First-principles data

r2SCAN+rVV10 gives a surface Co atom (bonded to 6 Si, and to Cl of the adsorbate; 0.6 Å below the adsorbate-free surface's top heavy atom) beside reacted PCl3 (split into P (on Co and Si), 2 × Cl (on Si) and Cl (on Co and Si)) on CoSi₂(111) (bare, Si-Co-Si termination) (coverage 0.91 × 10¹⁴ cm⁻²) (remark: other products may be lower) a shortest Co–Si bond of 2.27 angstrom, a longest Co–Si bond of 2.38 angstrom and an interatomic distance of the Co-Cl bond (substrate to adsorbate) of 2.41 angstrom.